Computed values

| compound | space group | theory | computed direct gap Eg,dir [eV] |
|---|---|---|---|
| monoclinic barium antimonate (BaSb₂O₆) | C2/c, monoclinic | DFT (r2SCAN) | 3.115 |